{"formula": "low-density amorphous structure of InGaZnO4 at 4.75 grams per cubic centimetre", "case": "O atom (neighbours Zn at 2.05 Å (which has 4 O), Zn at 2.05 Å (4 O), In at 2.10 Å (5 O), In at 2.21 Å (5 O)), defect-free, quenched sample 4, 1 eV broadening, energy scale calibrated to ZnO's measured peak", "xc": "r2SCAN with half a core hole", "remark": "such values missed their lab check; a learned potential made the glass", "oxygen K-edge XAS onset (0.25 Mb cross-section threshold) [eV]": 531.50, "O K-edge absorption centroid position in the 528–548 eV window [eV]": 538.67, "O K-edge XANES peak energy (peak 1 of 4) [eV]": 534.1, "position of the 2nd of 4 oxygen K-edge absorption peaks [eV]": 536.2, "energy of the 3rd of 4 peaks in the O K-edge XAS spectrum [eV]": 538.1, "photon energy of the 4th of 4 absorption maxima at the oxygen K edge [eV]": 545.3}